{"compound": "La₂Co₁₂As₇", "space_group": "P6̄", "method": "r²SCAN", "unscreened plasma frequency [eV]": 1.90, "root-mean-square Fermi velocity [×10⁵ m/s]": 2.13, "resistivity–mean free path product (ρλ) [×10⁻¹⁶ Ω m²]": 32.9, "minimum unscreened plasma frequency [eV]": 1.29, "highest plasma frequency ωp in any direction [eV]": 2.73, "ρ0λ along the best axis [×10⁻¹⁶ Ω m²]": 16.3}
{"compound": "SrPt₃Ge", "space_group": "Cmcm", "method": "r²SCAN", "unscreened plasma frequency [eV]": 2.76, "root-mean-square Fermi velocity [×10⁵ m/s]": 5.14, "resistivity–mean free path product (ρλ) [×10⁻¹⁶ Ω m²]": 35.8, "minimum unscreened plasma frequency [eV]": 2.45, "highest plasma frequency ωp in any direction [eV]": 3.02, "ρ0λ along the best axis [×10⁻¹⁶ Ω m²]": 28.7}
{"compound": "TiNiSi-type HoPdAl", "method": "r²SCAN", "unscreened plasma frequency [eV]": 3.58, "root-mean-square Fermi velocity [×10⁵ m/s]": 4.83, "resistivity–mean free path product (ρλ) [×10⁻¹⁶ Ω m²]": 19.8, "minimum unscreened plasma frequency [eV]": 2.81, "highest plasma frequency ωp in any direction [eV]": 4.10, "ρ0λ along the best axis [×10⁻¹⁶ Ω m²]": 15.9}
{"compound": "Ca₄YPd₅", "space_group": "P4/mmm", "method": "r²SCAN", "unscreened plasma frequency [eV]": 4.62, "root-mean-square Fermi velocity [×10⁵ m/s]": 7.10, "resistivity–mean free path product (ρλ) [×10⁻¹⁶ Ω m²]": 17.9, "minimum unscreened plasma frequency [eV]": 4.55, "highest plasma frequency ωp in any direction [eV]": 4.66, "ρ0λ along the best axis [×10⁻¹⁶ Ω m²]": 17.0}
{"compound": "YZr₂Zn₆", "space_group": "P6/mmm", "method": "r²SCAN", "unscreened plasma frequency [eV]": 4.05, "root-mean-square Fermi velocity [×10⁵ m/s]": 4.96, "resistivity–mean free path product (ρλ) [×10⁻¹⁶ Ω m²]": 15.2, "minimum unscreened plasma frequency [eV]": 3.59, "highest plasma frequency ωp in any direction [eV]": 4.83, "ρ0λ along the best axis [×10⁻¹⁶ Ω m²]": 10.6}
{"compound": "Sc2NiGe3", "space_group": "Cm", "method": "r²SCAN", "unscreened plasma frequency [eV]": 3.22, "root-mean-square Fermi velocity [×10⁵ m/s]": 3.30, "resistivity–mean free path product (ρλ) [×10⁻¹⁶ Ω m²]": 16.6, "minimum unscreened plasma frequency [eV]": 2.88, "highest plasma frequency ωp in any direction [eV]": 3.47, "ρ0λ along the best axis [×10⁻¹⁶ Ω m²]": 13.2}
{"compound": "MgCoNi", "space_group": "Imma", "method": "r²SCAN", "unscreened plasma frequency [eV]": 5.71, "root-mean-square Fermi velocity [×10⁵ m/s]": 5.65, "resistivity–mean free path product (ρλ) [×10⁻¹⁶ Ω m²]": 9.83, "minimum unscreened plasma frequency [eV]": 5.12, "highest plasma frequency ωp in any direction [eV]": 6.12, "ρ0λ along the best axis [×10⁻¹⁶ Ω m²]": 7.26}
{"compound": "CaRhZn₂Ga", "space_group": "Imm2", "method": "r²SCAN", "unscreened plasma frequency [eV]": 4.73, "root-mean-square Fermi velocity [×10⁵ m/s]": 5.58, "resistivity–mean free path product (ρλ) [×10⁻¹⁶ Ω m²]": 12.9, "minimum unscreened plasma frequency [eV]": 4.44, "highest plasma frequency ωp in any direction [eV]": 4.95, "ρ0λ along the best axis [×10⁻¹⁶ Ω m²]": 11.8}
{"compound": "Ba3LuIr2O9", "space_group": "P63/mmc", "method": "r²SCAN", "unscreened plasma frequency [eV]": 0.66, "root-mean-square Fermi velocity [×10⁵ m/s]": 1.02, "resistivity–mean free path product (ρλ) [×10⁻¹⁶ Ω m²]": 122, "minimum unscreened plasma frequency [eV]": 0.62, "highest plasma frequency ωp in any direction [eV]": 0.75, "ρ0λ along the best axis [×10⁻¹⁶ Ω m²]": 105}
{"compound": "Sr2Pd3In2", "space_group": "C2/m", "method": "r²SCAN", "unscreened plasma frequency [eV]": 4.30, "root-mean-square Fermi velocity [×10⁵ m/s]": 5.60, "resistivity–mean free path product (ρλ) [×10⁻¹⁶ Ω m²]": 16.3, "minimum unscreened plasma frequency [eV]": 3.20, "highest plasma frequency ωp in any direction [eV]": 4.98, "ρ0λ along the best axis [×10⁻¹⁶ Ω m²]": 12.6}
{"compound": "Sc₄Cu₃Ga₁₆", "space_group": "P4/mmm", "method": "r²SCAN", "unscreened plasma frequency [eV]": 4.03, "root-mean-square Fermi velocity [×10⁵ m/s]": 5.27, "resistivity–mean free path product (ρλ) [×10⁻¹⁶ Ω m²]": 17.6, "minimum unscreened plasma frequency [eV]": 3.37, "highest plasma frequency ωp in any direction [eV]": 4.32, "ρ0λ along the best axis [×10⁻¹⁶ Ω m²]": 15.8}
{"compound": "La₅PtGe₂", "space_group": "Pbam", "method": "r²SCAN", "unscreened plasma frequency [eV]": 1.57, "root-mean-square Fermi velocity [×10⁵ m/s]": 2.18, "resistivity–mean free path product (ρλ) [×10⁻¹⁶ Ω m²]": 46.5, "minimum unscreened plasma frequency [eV]": 1.00, "highest plasma frequency ωp in any direction [eV]": 2.23, "ρ0λ along the best axis [×10⁻¹⁶ Ω m²]": 24.4}